Calculated properties

crystal	system	method	remark	result
La on AlP(110)	-	r2SCAN	-	interfacial energy per unit area (γ_int) -2.48 J/m2
Fm-3m Ir(100) on F-43m AlSb(100)	-	r2SCAN+rVV10	-	minimum interfacial distance 2.45 Å; interfacial dipole 0.26 eV
Pnma GeSe (001) with a F-43m InAs (110) overlayer	-	r2SCAN+rVV10	-	interfacial work of separation 0.41 J/m2; minimum interfacial distance 2.48 Å; interfacial dipole 0.10 eV
P6422 TaSi2(10-10) on F-43m CuBr(110)	-	r2SCAN+rVV10	-	minimum interfacial distance 2.28 Å; interfacial dipole -1.08 eV
P42/mmc PtS (101) with a Fm-3m TmN (100) overlayer	-	r2SCAN+rVV10	-	interfacial work of separation 1.55 J/m2; minimum interfacial distance 2.28 Å; interfacial dipole -1.30 eV
I-42d AgInTe2(001) on P42/mnm MgSb2O6(100)	-	r2SCAN+rVV10 with HSE06 band edges	-	valence band offset (AgInTe2 relative to MgSb2O6) 2.99 eV; conduction band offset (AgInTe2 relative to MgSb2O6) 0.51 eV
P-4m2 CdZnTe2 (112) [zincblende (110)] covered by I4/mmm Bi2O2Te (103)	-	r2SCAN+rVV10 with HSE06 band edges	-	valence band offset (Bi2O2Te relative to CdZnTe2) 0.03 eV
O in place of As at the interface of In0.25Ga0.75As on GaAs(001)	1.56×10¹⁴ per cm²	HSE06	-	E_rel (As site, GaAs interior, main interface site = 0) 0.28 eV; E(As site, 1st atomic layer of In0.25Ga0.75As) − E(main interface site) 0.00 eV; E_rel (As site, In0.25Ga0.75As interior, main interface site = 0) -0.04 eV
Ag (111) bonded to BaO-terminated BaTiO3 (001)	-	r2SCAN+rVV10 with HSE06 band edges	-	electron barrier height 1.95 eV
Fm-3m HfC (100) deposited on Pnma GeSe (100)	-	r2SCAN+rVV10 with HSE06 band edges	this method failed a lab check: a barrier's change between two metals on one substrate	electron barrier height 0.83 eV; hole barrier height 0.51 eV
Zn0.0625Cd0.9375S0.0625Te0.9375–CdSeTe (Te content 81.25%) heterointerface, pseudomorphic on CdTe(001)	-	HSE06+SOC	-	conduction band offset (CdSe0.1875Te0.8125 relative to Zn0.0625Cd0.9375S0.0625Te0.9375) -0.113 eV; valence band offset (Zn0.0625Cd0.9375S0.0625Te0.9375 relative to CdSe0.1875Te0.8125) 0.049 eV; calculated band gap E_g of Zn0.0625Cd0.9375S0.0625Te0.9375 1.193 eV; calculated band gap E_g of CdSe0.1875Te0.8125 1.128 eV
Ge–Si0.28125Ge0.59375Sn0.125 heterointerface, pseudomorphic on Ge(001)	-	HSE06+SOC	-	conduction band offset (Si0.28125Ge0.59375Sn0.125 relative to Ge) 0.019 eV; valence band offset (Ge relative to Si0.28125Ge0.59375Sn0.125) 0.028 eV; calculated band gap E_g of Ge 0.716 eV; calculated band gap E_g of Si0.28125Ge0.59375Sn0.125 0.763 eV
P-3m1 MgAl2C2 (0001) covered by Pnma LaInO3 (110)	-	r2SCAN+rVV10 with HSE06 band edges	-	valence band offset (LaInO3 relative to MgAl2C2) -2.64 eV; conduction band offset (LaInO3 relative to MgAl2C2) -0.82 eV
Immm Na2PtO2 (010) with a Fm-3m MnO (100) overlayer	-	r2SCAN+rVV10	-	interfacial work of separation 1.37 J/m2; minimum interfacial distance 2.27 Å; interfacial dipole 0.61 eV
Sc (10-10)/1L WSe2 junction	-	r2SCAN+rVV10	the sheet didn't stay whole	unrelaxed W_sep 2.347 J/m2; equilibrium interlayer distance d_eq 2.009 Å; WF of the contact 3.682 eV; ΔE_vac on adding the sheet 0.624 eV
Cmce P (010) with a Fm-3m Ir (110) overlayer	-	r2SCAN+rVV10	-	minimum interfacial distance 2.20 Å; interfacial dipole 0.79 eV
NbSi2 contact on InP (001)	-	r2SCAN with HSE06 band edges	this method failed a lab check: a barrier's change between two contacts on one III–V crystal; this method failed a lab check: a barrier's change between two nitrides or other such compounds on Si or Ge	electron barrier height 0.36 eV; hole barrier height 0.98 eV
Pnma SrNbO3 (010) with a Fd-3m ScNi2 (111) overlayer	-	r2SCAN+rVV10	-	interfacial work of separation 2.86 J/m2; minimum interfacial distance 2.00 Å; junction contact potential 1.67 eV
Immm CsS(011) on I-42d CuAlS2(101)	-	r2SCAN+rVV10 with HSE06 band edges	-	valence band offset (CsS relative to CuAlS2) -0.82 eV; conduction band offset (CsS relative to CuAlS2) -1.26 eV
largely disordered Ba3Ir on top of a-ZrO2, with 2 O/nm² at the interface	-	r2SCAN	a learned potential made the glass	work function of the separated electrode 2.452 eV; rigid work of separation 2.924 J/m2
amorphous Al0.5Y0.5O0.91N0.39 on GaN	-	r2SCAN	a learned potential made the glass	gate insulator density ρ_ins 4.109 g/cm3; electronic dielectric constant of the gate insulator 3.875
InP covered by a-Be2Ga2O5	-	dielectric-dependent PBE0	a learned potential made the glass; this method failed its lab check	calculated gate dielectric bandgap 5.959 eV
R-3 ScCl3(0001) on P63mc ZnO(0001)A	-	r2SCAN+rVV10	-	interfacial work of separation 1.22 J/m2; minimum interfacial distance 1.96 Å; interfacial dipole 1.07 eV
Hg0.5Mg0.5S/Ge0.9375Sn0.0625 on Al0.625Ga0.375As(110)	-	HSE06+SOC	-	valence band offset (Hg0.5Mg0.5S relative to Ge0.9375Sn0.0625) -1.911 eV; calculated band gap E_g of Hg0.5Mg0.5S 2.013 eV; calculated band gap E_g of Ge0.9375Sn0.0625 0.499 eV